According to MACE-MPA-0 (machine-learned potential), LiFeHfTiO6 (space group R3) has a mean atomic volume of 11 Å^3/atom. According to r2SCAN, a Cu_Au center in Au-In compound Au3In4 (space group I-43d) (1 in 12) (remark: doubtful) has a D(E) averaged from about 0.4 eV below to about 0.4 eV above EF of 0.282 states/eV per atom. At the r2SCAN+D3(BJ) level, an I_S center (site 1 of 3) in In2Ga2S3Te (space group P3m1) (1 in 12) shows a theoretical energy of the lowest unoccupied state relative to the highest occupied state of 0.000 eV. According to WC, a (001) slab of CdAs2 (cadmium arsenide) (space group P4_12_12) (15.4 Å film) has an ionization potential (IP) of 4.5 eV. At the rVV10 level, a W_Pt center in L10 PtMn (1 in 16) shows a net μ_spin per cell of 0.000 μ_B. At the HSE06 level, a (100) slab of YSc2N3 (yttrium scandium nitride) (space group Cmcm) (11.4 Å film) shows an ionization potential (IP) of 3.9 eV. According to LDA, Au substituting for Ni in L12 PtNi3 (space group Pm-3m) (1 in 24) has a D(E) averaged from about 0.4 eV below to about 0.4 eV above EF of 1.647 states/eV per atom, a spin polarization near the Fermi level of -41.51 %, a net μ_spin per cell of 16.24 μ_B and a maximum local spin moment of 0.637 μ_B. According to r2SCAN, a (100) slab of Fe-Pt-Ni compound Fe2Pt2Ni3 (space group C2/m) (8.1 Å film) has a net magnetic moment μ of 1.3 μB per atom. At the LDA level, the Li-Nb-Rh-In compound LiNbRhIn (space group F-43m) (remark: doubtful) shows a harmonic mean of the directional hole effective masses of 0.282 mₑ. According to HSE06, a (110) slab of Nb-Ru-Rh-Al compound NbRu2RhAl2 (space group P4mm) (6.5 Å film) has a workfunction of 4.7 eV. At the HSE12 level, a two-dimensional crystal of InGaSe3 (indium gallium selenide) (space group P2_1/m) (4 layers) shows an ionization potential (IP) of 6.7 eV. At the LDA level, a (010) slab of HfTaNiSi2 (hafnium tantalum nickel silicide) (space group C2/m) (5.7 Å film) (remark: doubtful: it includes the strain energy of another functional's geometry) shows a γ_surf of 3.0 J/m².